DFT results

TiHfSe2Te2 (P2/m, No. 10)
functional: DFT-r2SCAN
mean bond length between the Ti site and its 6 nearest neighbours: 2.663 Å

Cr3Ti4N7 (C2/m, No. 12)
functional: DFT-PBEsol
mean bond length between the Ti site and its 6 nearest neighbours: 2.082 Å